Calculated properties

According to r²SCAN, silver substituting for palladium (Ag_Pd) in Pd2Si [P-62m] (lowest-energy inequivalent site) has a Bader charge of Ag of 0.12 e, a magnetic moment of Ag of 0 μB, a relaxation volume of 2.9 Å³, a shortest Ag-Si distance of 2.67 Å and a shortest Ag-Pd distance of 2.79 Å.